At the r2SCAN+rVV10 level, SnTe2Se [Cmcm] shows an ε_1 at 633 nm of 0.36 and an imaginary part of the relative permittivity at 633 nm of 19.
According to r2SCAN+rVV10, BiSb2Sc3 [Immm] has an ε_1 at 633 nm of 8.5 and an imaginary part of the relative permittivity at 633 nm of 17.
At the DFT-r2SCAN level, IrPt2Zr [P4/mmm] shows an ε_1 at 633 nm of 10 and an imaginary part of the relative permittivity at 633 nm of 23.
According to r2SCAN+rVV10, Bi2In [I4/mmm] has an ε_1 at 633 nm of -12 and an imaginary part of the relative permittivity at 633 nm of 31.
According to r2SCAN+rVV10, NiSbTe3 [C2/m] has an ε_1 at 633 nm of 0.09 and an imaginary part of the relative permittivity at 633 nm of 24.
At the DFT-r2SCAN level, As4Ca2Cu3Pd [P-4m2] shows an ε_1 at 633 nm of -0.77 and an imaginary part of the relative permittivity at 633 nm of 5.3.
According to DFT-r2SCAN, CoMn4V5 [P4/mmm] has an ε_1 at 633 nm of 6.7 and an imaginary part of the relative permittivity at 633 nm of 20.
At the DFT-r2SCAN level, Pd2RhSb [P4/mmm] shows an ε_1 at 633 nm of 1.4 and an imaginary part of the relative permittivity at 633 nm of 31.
At the DFT-r2SCAN level, Al8La3Pt3 [C2/m] shows an ε_1 at 633 nm of -0.98 and an imaginary part of the relative permittivity at 633 nm of 23.
At the DFT-r2SCAN level, Ag5BiMg6 [Immm] shows an ε_1 at 633 nm of -22 and an imaginary part of the relative permittivity at 633 nm of 20.
According to DFT-r2SCAN, AlCa2Zn [Fm-3m] has an ε_1 at 633 nm of 0.57 and an imaginary part of the relative permittivity at 633 nm of 13.
At the DFT-r2SCAN level, Ga6IrRh5 [Immm] shows an ε_1 at 633 nm of 5.4 and an imaginary part of the relative permittivity at 633 nm of 14.
At the DFT-r2SCAN level, Ir3Zn8 [C2/m] shows an ε_1 at 633 nm of 0.72 and an imaginary part of the relative permittivity at 633 nm of 19.
At the DFT-r2SCAN level, CaMg2Rh [Pnma] shows an ε_1 at 633 nm of -6.5 and an imaginary part of the relative permittivity at 633 nm of 13.
At the DFT-r2SCAN level, C3N3Sb2Ti8 [P-3m1] shows an ε_1 at 633 nm of -7.9 and an imaginary part of the relative permittivity at 633 nm of 19.
According to DFT-r2SCAN, BMgPd3 [C2] has an ε_1 at 633 nm of -4.8 and an imaginary part of the relative permittivity at 633 nm of 19.